CoGe4Ir2Pd (Pm)
functional: PET-OMat-S (machine-learned potential)
mean atomic volume: 15.5 Å^3/atom

C6Nb2Si3W (P3m1)
functional: PET-OMat-S (machine-learned potential)
formation enthalpy: 0.15 eV/atom

Hg2SSe (I41/amd)
functional: DFT-LDA
remark: doubtful: it includes the strain energy of another functional's geometry
formation enthalpy: -0.10 eV/atom

BW2 (I4/mcm)
functional: r2SCAN+SOC
electronic density of states near the Fermi level (within about 0.2 eV): 0.519 states/eV per atom